Calculations on Rh2ZrIn (I4/mmm) with r2SCAN yield a formation energy of -0.8 eV atom⁻¹.